Calculated properties

LC-ωPBE-D3(BJ)/SMD//B3LYP-D4 gives the Si–O bond-breaking step in the wet etching of SiO$_2$ (modeled by the Si(OSiH$_3$)(OH)$_2$-OSiH$_3$ cluster) by aqueous HO$_2$⁻ with retention of the etchant's O–O bond (1 M etchant, 3 more waters treated explicitly, associative channel) (remark: this method missed its lab check) a Gibbs free energy of the reactant complex relative to the separated reactants at 25 °C of -16.2 kJ mol⁻¹, a Gibbs free energy of the first transition state (Si-O bond formation) relative to the separated reactants at 25 °C of 34.3 kJ mol⁻¹, a G(adduct intermediate) − G(separated reactants) at 25 °C of 5.4 kJ mol⁻¹, a Gibbs free energy of TS2 (Si–O bond cleavage) relative to the separated reactants at 25 °C of 56.6 kJ mol⁻¹ and a G(product complex) − G(separated reactants) at 25 °C of 14.7 kJ mol⁻¹.
PBE0-D3(BJ)/SMD//B3LYP-D4 gives the breaking of the Ge-H bond by aqueous HF$_2$⁻ in germanium modeled as the cluster GeH(GeH$_3$)$_2$-H (extra explicit H2O: 3, etchant: 1 mol/L, pathway: direct, no adduct) (remark: this method missed its lab check) a Gibbs free energy of the reactant complex relative to the separated reactants at 25 °C of 28.3 kJ mol⁻¹, a relative Gibbs free energy of the TS for Ge–F formation, Ge–H cleavage and H transfer at 25 °C (separated reactants = 0) of 135.0 kJ mol⁻¹ and a G(product complex) − G(separated reactants) at 25 °C of 37.3 kJ mol⁻¹.
ωB97M-V/C-PCM//B3LYP-D4 gives the Ga(OH)$_2$(H$_2$O)-AsH$_2$ + H$_2$O$_2$ reaction in water (Ga–As bond oxidation, cluster model of GaAs) (multi-step oxidation in 1 M etchant, no added explicit water molecules) (remark: this method missed its lab check; includes the metal's uptake of water; the metal may hold too few waters) a Gibbs free energy of the reactant complex relative to the separated reactants at 25 °C of 9.1 kJ mol⁻¹, a Gibbs energy of the first transition state relative to the separated reactants (Ga-O forms, Ga-O breaks and H transfer, 25 °C) of 64.2 kJ/mol, a Gibbs free energy of the intermediate (bond intact, new non-water ligand on the metal) relative to the separated reactants at 25 °C of 12.4 kJ mol⁻¹ and a G(product complex) − G(separated reactants) at 25 °C of -299.6 kJ mol⁻¹.
ωB97M-V/SMD//B3LYP-D4 gives the oxidation of the Ge–H bond in the SiGe cluster model GeH(SiH$_3$)F–H by H$_2$O$_2$ in aqueous solution (microsolvated by 3 additional H2O, c(etchant) = 1 mol/L, oxidation in multiple steps) (remark: this method missed its lab check) a Gibbs free energy of the reactant complex relative to the separated reactants at 25 °C of 24.3 kJ mol⁻¹, a G(adduct intermediate) − G(separated reactants) at 25 °C of 66.2 kJ mol⁻¹ and a G(product complex) − G(separated reactants) at 25 °C of -359.7 kJ mol⁻¹.